Q: What does rev-vdW-DF2 give for the decomposition of adsorbed Ti(N(CH$_3$)$_2$)(NH$_2$) to adsorbed Ti(NH$_2$) and N(CH$_3$)$_2$ species on the N/Ti-terminated (100) surface of TiN?
A: The Ti-N distance in the transition state (breaking bond) is 3.61 Å, the magnitude of the transition state's imaginary frequency (rigid slab) is 16 cm-1, the net Bader charge on the adsorbate in the transition state is -0.30 e and the zero-point correction to the forward barrier is -0.04 eV.